At the CCSD(T)//ωB97X-D3(BJ) level, the PH⁻ + SiH₃⁺ ion-pair channel of gas-phase PH(SiH₃) under electron impact (remark: not checked against measurements) shows a reaction threshold energy from thermochemistry at 0 K of 9.90 eV. According to harmonic transition-state theory on RPBE//rev-vdW-DF2, the reaction CH3CC* → CH2CC* + H* on Si-terminated NbSi2(10-12) has a log10 k_fwd (s⁻¹) at 200 °C of -0.1, a log10 k_fwd (s⁻¹) at 300 °C of 2.1, a log10 k_fwd (s⁻¹) at 400 °C of 3.7 and a log10 of the reverse rate constant in s⁻¹ at 300 °C, per site at unit coverages of 6.2. At the PBE0-D3(BJ)//ωB97X-D3(BJ) level, the gas-phase dissociative ionization e⁻ + TiCl(OH) → Ti(OH) + Cl⁺ + 2 e⁻ (remark: not checked against measurements; a ground state's spin is unsure) shows a reaction threshold energy from thermochemistry at 0 K of 18.08 eV. At the B2GP-PLYP-D3(BJ)//ωB97X-D3(BJ) level, the gas-phase dissociative ionization e⁻ + ZrCl3(OAc) → ZrCl2(OAc)⁺ + Cl + 2 e⁻ (remark: not checked against measurements) shows a reaction threshold energy from thermochemistry at 0 K of 11.47 eV.